DFT results

Q: What does PET-OMAD-S (machine-learned potential) give for Au2GeSe2Te in Imm2?
A: The lowest optical phonon at the zone centre (negative if imaginary) is 10.78 cm⁻¹.